Calculated properties

According to HSE06, K<sub>2</sub>HgSiSe<sub>4</sub> in I-42m has a theoretical bandgap energy of 2.77 eV.